Computed values

| crystal | space group | functional | remark | mixing enthalpy with respect to C2/c MgHgSe<sub>2</sub> and C2/c CdHgSe<sub>2</sub> [meV/atom] |
|---|---|---|---|---|
| CdHg<sub>4</sub>Mg<sub>3</sub>Se<sub>8</sub> | C2 | DFT-LDA | doubtful: it includes the strain energy of another functional's geometry | 0.091 |